DFT results

When the gas-phase ion-pair formation e⁻ + RuF(CO)2 → Ru(CO)2⁺ + F⁻ + e⁻ is calculated with B2GP-PLYP-D3(BJ)//ωB97X-D3(BJ) (remark: not checked against measurements), the 0 K thermochemical threshold energy is 9.04 eV.